Calculated properties

Task: estimate the HISS result for an Y₂SSeH₂(112̄0) slab (P3̄m1) (film thickness 3.8 Å).
Answer: EA 3.90 eV

Q: What does r²SCAN+D3(BJ) give for a Ca₂MgO₃(112̄0) slab (P3̄m1) (film thickness 8.1 Å)?
A: The EA is 1.23 eV.